Simulation summary

formula	space group	case	expt.	method	work function φ [eV]
Hf2Zr2AuCu intermetallic	C2/m	(100) face, film thickness 22.5 Å	-	PBE	3.9
MnP-type platinum silicide(100)	-	film thickness 8.4 Å	PtSi (Pnma): work function = 5.4 eV (300 K)	PBEsol	5.0